First-principles data

1. bare m-HfO2(001) surface, surface Hf atom (bonded to 5 O, and to C of the adsorbate; 0.8 Å below the adsorbate-free surface's top heavy atom) beside intact adsorbed AlMe3, surface concentration Γ = 0.95 nm⁻²: PBEsol ΔSCF on r2SCAN+rVV10 geometries (remark: its lab check passed, but had no case like this; the surface is metastable, as it has a lower form; at best metastable, as a reacted form is lower; less sure for a transition metal in a compound) Hf 4f7/2 core-level shift with respect to the substrate line 0.10 eV